CsNbB2O6 [Pmn21, #31], W_{Nb} center
functional: r2SCAN with HSE06 band edges
E(+1/0) - E_VBM: 4.11 eV
E_CBM - E(+1/0): 0.71 eV
E(0/−1) - E_VBM: 4.41 eV
E_CBM - E(0/−1): 0.41 eV

TiTaIrPt [I-4m2]
functional: DFT (r2SCAN)
EFG Vzz (Pt): 2.96 ×10²¹ V/m²
asymmetry parameter η of the Pt EFG tensor: 0.00

ZnMn3O10 [P1]
functional: r2SCAN+U+rVV10
depth of the opposite-spin VBM below the overall VBM: 0.34 eV
conduction band edge splitting ΔEc between spin channels: 0.33 eV

MnIr4 [I4/m]
functional: DFT (r2SCAN)
magnitude of CQ(Ir): 74.0 MHz
maximum iridium nuclear quadrupole resonance (NQR) frequency: 38.7 MHz

Ba3Pt2Bi3 [Cmcm, #63]
functional: r2SCAN+rVV10
EFG Vzz (Pt): 9.48 ×10²¹ V/m²
asymmetry parameter η of the Pt EFG tensor: 0.42

BaNiTiS3 [Cmcm, #63]
functional: r2SCAN+SOC
anisotropy constant K: 0.034 MJ/m³
magnetocrystalline energy: 0.013 meV per magnetic atom

SrGa2O4 [P21/c, #14], V_{Ga} center, Wyckoff position 4e at (0.35, 0.14, 0.57)
functional: r2SCAN with HSE06 band edges
remark: further charges may be stable
E(−1/−3) - E_VBM: 2.80 eV
E_CBM - E(−1/−3): 1.73 eV

Ta2AuZn [P4mm, #99]
functional: DFT (r2SCAN)
EFG Vzz (Au): -6.69 ×10²¹ V/m²
asymmetry parameter η of the Au EFG tensor: 0.00
magnitude of CQ(Au): 88.5 MHz
maximum gold nuclear quadrupole resonance (NQR) frequency: 44.3 MHz

hexagonal Ge2Sb2Te5, holes
functional: r2SCAN+SOC
remark: The undoped crystal's own electrons and holes change the coefficient by 10 μV/K or more up to 10¹⁹ per cm³ at 300 K, up to 10²⁰ at 600 K and up to 10²⁰ at 900 K, and the second set's often at heavier doping and lower temperature too. Those values, of which some even have their sign reversed, hang on the gap, and on giving electrons and holes the same relaxation time. r2SCAN usually makes a gap too narrow
S at carrier concentration 1e+21 cm⁻³ and T = 300 K: 13 μV K⁻¹

blossite (Cu2V2O7), 300 K
functional: DFT (r2SCAN)
frequency ω at which the normalized cumulative κL reaches 50%: 73 1/cm
frequency ω at which the normalized cumulative κL reaches 90%: 257 1/cm

Rb2CuFeSe4 [Fddd]
functional: r2SCAN+SOC
mL(Se) with spins along the a direction: 0.020 Bohr magnetons
Fe orbital moment for magnetization along the b axis: 0.070 Bohr magnetons
Se orbital moment for magnetization along the b axis: 0.013 Bohr magnetons

MnAuBr4 [P-1, #2]
functional: r2SCAN+U+rVV10
conduction-band density-of-states effective mass: 3.2 m_e
effective density of states in the conduction band at 300 K: 1.4e+20 cm⁻³
energy offset of the next same-spin conduction band: 0.00 eV
effective mass of a hole (m*h): 2.2 m_e
hole DOS mass mdh: 5.0 m_e
hole effective density of states (Nv) at 300 K: 2.8e+20 cm⁻³

amorphous arsenic-tellurium-sulfur (7 at.% As, 20 at.% Te and 73 at.% S)
functional: r2SCAN with HSE06's shift
theoretical Eg (Tauc): 1.708 eV
n (λ = 1550 nm): 2.430

NbFeCoIn [F-43m]
functional: r2SCAN+SOC
anisotropy constant K: -0.42 MJ/m³
magnetocrystalline energy: -0.077 meV per magnetic atom

orthorhombic BaAu2P4(011) on cubic silicon(111)
functional: r2SCAN+rVV10 with HSE06 band edges
remark: this method missed its lab check
band offset VBM(BaAu2P4) − VBM(Si): -0.02 eV
band offset CBM(BaAu2P4) − CBM(Si): -0.38 eV

C30H15IN9 [P1, #1]
functional: r2SCAN+rVV10
ΔE_hull: 381 meV per atom
atomisation energy per atom: 5.43 eV per atom
energy of formation including the spin-orbit interaction: 0.219 eV per atom

Pr3Pt2 [R-3, #148]
functional: DFT (r2SCAN)
EFG Vzz (Pt): -18.2 ×10²¹ V/m²
asymmetry parameter η of the Pt EFG tensor: 0.27

Cu2MgSn3S8 [R-3m, #166]
functional: HSE06+SOC
intrinsic electrical conductivity in the a direction divided by the relaxation time at 900 K: 0.0031 ×10¹⁸ per Ω m s
undoped electrical conductivity over relaxation time along the c axis at 900 K: 0.0028 ×10¹⁸ per Ω m s

body-centered cubic Na
functional: vdW-DF-cx
longitudinal sound velocity: 3.26 km s⁻¹
shear sound velocity: 1.64 km s⁻¹
ΘD: 149 K
measured: longitudinal speed of sound = 3310 m/s (293 K), transverse speed of sound = 1620 m/s (at 12 MHz), Debye temperature = 158 K (low-temperature value)

cubic AuZn(110)/rhombohedral nickel(II) sulfide (11-20)
functional: r2SCAN+rVV10
work per unit area to separate the interface into two free surfaces: 1.35 J/m²
minimum atom–atom distance between film and substrate: 2.34 Å
contact potential: -0.59 eV

MgMoN2 [P63/mmc, #194]
functional: HSE06+SOC
σ/τ (undoped, 600 K): 5.9e-05 ×10¹⁸ per Ω m s

Y2(CN2)3 [R-3c, #167], 300 K
functional: DFT (r2SCAN)
frequency ω at which the normalized cumulative κL reaches 90%: 175 1/cm

Pd5Au2Te [I4/mmm, #139]
functional: DFT (r2SCAN)
EFG Vzz (Au): 3.26 ×10²¹ V/m²
asymmetry parameter η of the Au EFG tensor: 0.00
magnitude of CQ(Au): 43.2 MHz
maximum gold nuclear quadrupole resonance (NQR) frequency: 21.6 MHz

IrInGa2 [Cmcm], 193Ir Mössbauer spectrum
functional: DFT (r2SCAN)
Ir quadrupole splitting: -2.92 mm/s
EFG Vzz (Ir): -17.4 ×10²¹ V/m²
asymmetry parameter η of the Ir EFG tensor: 0.73

ZrF4 [P21/c, #14], Hf_{Zr} center, in the growth environment that most promotes this defect
functional: r2SCAN with HSE06 band edges
defect formation energy at the valence band maximum (q = 0): -0.03 eV

YSc2Ir [Cmcm, #63], 193Ir Mössbauer effect
functional: DFT (r2SCAN)
Ir quadrupole splitting: 3.78 mm/s
EFG Vzz (Ir): 21.3 ×10²¹ V/m²
asymmetry parameter η of the Ir EFG tensor: 0.98

2H-WSe2 [P63/mmc], Pd on W's site, in the growth that favours it most
functional: r2SCAN+rVV10 with HSE06 band edges
midgap formation energy: 2.78 eV

MnPd4Au [C2/m, #12]
functional: DFT (r2SCAN)
magnitude of CQ(Au): 110 MHz
maximum gold nuclear quadrupole resonance (NQR) frequency: 56.4 MHz

Ca6IrTe2 [P-62m, #189]
functional: r2SCAN+rVV10
EFG Vzz (Ir): 18.4 ×10²¹ V/m²
asymmetry parameter η of the Ir EFG tensor: 0.00
magnitude of CQ(Ir): 364 MHz
maximum iridium nuclear quadrupole resonance (NQR) frequency: 182 MHz

Fe2RuPt9 [P4/mmm]
functional: r2SCAN+SOC
iron orbital moment m_orb for S ∥ c: 0.057 Bohr magnetons
ruthenium orbital moment m_orb for S ∥ c: 0.087 Bohr magnetons
mL(Fe) with spins along the a direction: 0.074 Bohr magnetons
mL(Ru) with spins along the a direction: 0.067 Bohr magnetons

AgScV2O7 [C2]
functional: DFT (r2SCAN)
one-dimensional r.m.s. amplitude of vibration of silver atoms at 0 K: 0.056 Å
one-dimensional r.m.s. amplitude of vibration of scandium atoms at 0 K: 0.043 Å
one-dimensional r.m.s. amplitude of vibration of vanadium atoms at 0 K: 0.040 Å
one-dimensional r.m.s. amplitude of vibration of oxygen atoms at 0 K: 0.065 Å

ceria (CeO2) [Fm-3m, #225], O_{i} center, in the growth environment that most promotes this defect
functional: r2SCAN with HSE06 band edges
remark: further charges may be stable
defect formation energy at the valence band maximum (q = +4): 1.16 eV
defect formation energy at the valence band maximum (q = +3): 0.76 eV
defect formation energy at the valence band maximum (q = +2): 0.63 eV